## Cd<sub>3</sub>ZnSSe<sub>3</sub> (No. 6), neutral missing zinc atom (v<sub>Zn</sub>), 32-atom supercell, elemental reference states
PET-OMAD-S (machine-learned potential) results
formation energy E<sub>f</sub>: 3.19 eV

## LiNbO3-type zinc metatitanate, zirconium on the titanium site (Zr<sub>Ti</sub>), 1-in-8 replacement
hybrid DFT (HSE06) results
substitution energy E<sub>sub</sub>: -0.70 eV

## monoclinic Sb2OSSe (C2/m), atomically thin sheet, thickness of 2 layers
HSE06+D3 results
computed minimum vertical band gap: 2.269 eV

## Pb<sub>3</sub>Sn<sub>3</sub>SeTe<sub>5</sub> (No. 10), (110) surface, 11.6 Å thick film
hybrid DFT (HSE06) results
IP: 4.56 eV

## ScMn<sub>3</sub>S<sub>4</sub> (No. 221)
DFT (r2SCAN) results
remark: not the ground state
B<sub>0</sub>: 90 GPa

## CaMgAgGa (No. 216), (110) surface, 7.3 Å thick film
hybrid DFT (HSE06) results
DOS within ~0.2 eV of E<sub>F</sub>: 0.429 states/eV per atom

## PtPdS<sub>4</sub> (No. 12), chlorine on the sulfur site (Cl<sub>S</sub>) (next to 2 Pd and 1 Pt), 1-in-24 replacement
HSE06+D3(BJ) results
computed widest band gap in the vicinity of the Fermi level: 0.504 eV
computed occupied-unoccupied gap: 0.323 eV
total spin moment m<sub>s</sub> of the cell: 1 μ_B
max. atomic spin moment m<sub>s</sub>: 0.241 μ_B

## Mn5BeTe6 (Cm)
DFT (r2SCAN) results
remark: not the ground state
hole conductivity effective mass (directional harmonic mean): 0.272 mₑ
polycrystalline shear modulus in the Voigt-Reuss-Hill approximation: 15.14 GPa
Young's modulus E in the Hill approximation: 40.78 GPa
max. atomic spin moment m<sub>s</sub>: 4.619 μ_B
mixing enthalpy with respect to F-43m BeTe and F-43m MnTe: 15.21 meV atom⁻¹
ν<sub>VRH</sub>: 0.347